Computed values

According to r2SCAN-D4//ωB97X-D3(BJ), gas-phase silyl group transfer between InF$_3$ and Si$_2$Cl$_6$ producing In(SiCl$_3$)F$_2$ and SiCl$_3$F (remark: not checked against measurements) has a singlet TS enthalpy relative to isolated reactants (T = 298 K) of 11.3 kJ/mol.

At the PW6B95-D3(BJ)//ωB97X-D3(BJ) level, the gas-phase proton-transfer reaction In(CH$_3$)$_3$ + CH$_3$SH → In(CH$_3$S)(CH$_3$)$_2$ + CH$_4$ (remark: the same calculation in ωB97M-V missed its lab check on activation energies) shows a singlet TS enthalpy relative to isolated reactants (T = 298 K) of 35.2 kJ/mol.

At the r2SCAN-D4//ωB97X-D3(BJ) level, the gas-phase oxidative addition of N$_2$H$_4$ to Ir(Me-amd)(CO)$_2$, giving Ir(Me-amd)(NH$_2$)$_2$(CO)$_2$ (Me-amd: N,N'-dimethylacetamidinate) (remark: the same calculation in ωB97M-V missed its lab check on activation energies; spin-contaminated) shows a singlet TS enthalpy relative to isolated reactants (T = 298 K) of 152.4 kJ/mol.

According to ωB97M-V//ωB97X-D3(BJ), the gas-phase ligand exchange Mo(CH3)3Cl2 + Al(CH3)3 → Mo(CH3)4Cl + Al(CH3)2Cl (remark: not checked against measurements; a lower saddle may exist) has an enthalpic barrier at 298 K from infinitely separated reactants along the doublet reaction path of -13.0 kJ/mol.

According to ωB97M-V//ωB97X-D3(BJ), the gas-phase proton-transfer reaction GeCl$_2$(OCH$_3$)$_2$ + CH$_3$OH → GeCl(OCH$_3$)$_3$ + HCl (remark: this method missed its lab check on activation energies) has a singlet TS enthalpy relative to isolated reactants (T = 298 K) of 50.9 kJ/mol.

According to ωB97M-V//ωB97X-D3(BJ), the gas-phase addition pathway from WOCl$_4$ + H$_2$S to W(OH)(SH)Cl$_4$ (remark: not checked against measurements) has a singlet TS enthalpy relative to isolated reactants (T = 298 K) of 115.5 kJ/mol.

According to PBE0-D3(BJ)//ωB97X-D3(BJ), the gas-phase abstraction by CH$_3$ from Ir(N,N'-dimethylacetamidinate)(CO)$_2$, giving Ir(CH$_3$NC(CH$_3$)NCH$_2$)(CO)$_2$ + CH$_4$ (Me-amd: N,N'-dimethylacetamidinate) (remark: the same calculation in ωB97M-V missed its lab check on activation energies) has an enthalpic barrier at 298 K from infinitely separated reactants along the doublet reaction path of 14.6 kJ/mol.

At the ωB97M-V//ωB97X-D3(BJ) level, the gas-phase protolysis Ti(N(CH3)2)2Cl2 + HI → Ti(N(CH3)2)2ClI + HCl (remark: this method missed its lab check on activation energies) shows a singlet TS enthalpy relative to isolated reactants (T = 298 K) of 44.9 kJ/mol.

At the r2SCAN-D4//ωB97X-D3(BJ) level, the gas-phase protolysis Rh(MeCp)(chd) + HBr → Rh(chd)Br + MeCpH (MeCpH: 1-methylcyclopentadiene, chd: 1,3-cyclohexadiene) (remark: the same calculation in ωB97M-V missed its lab check on activation energies; the saddle lies below the separated products; a lower saddle may exist) shows a singlet TS enthalpy relative to isolated reactants (T = 298 K) of 41.0 kJ/mol.

According to PBE0-D3(BJ)//ωB97X-D3(BJ), the gas-phase reaction AlH(CH$_3$)$_2$ + CH$_3$C(O)OH → AlH(CH$_3$C(O)O)(CH$_3$) + CH$_4$ (remark: the same calculation in ωB97M-V missed its lab check on activation energies) has a singlet TS enthalpy relative to isolated reactants (T = 298 K) of -92.3 kJ/mol.

According to PBE0-D3(BJ)//ωB97X-D3(BJ) (ωB97X-V for some structures), the gas-phase ligand-exchange reaction RuOF$_4$ + Zn(C$_2$H$_5$)$_2$ → RuO(C$_2$H$_5$)F$_3$ + Zn(C$_2$H$_5$)F (remark: not checked against measurements; a lower saddle may exist) has a singlet TS enthalpy relative to isolated reactants (T = 298 K) of -15.1 kJ/mol.

At the ωB97M-V//ωB97X-D3(BJ) level, the gas-phase proton-transfer reaction W(CH$_3$)$_6$ + HCOOH → W(HCOO)(CH$_3$)$_5$ + CH$_4$ (remark: this method missed its lab check on activation energies) shows a singlet TS enthalpy relative to isolated reactants (T = 298 K) of 9.7 kJ/mol.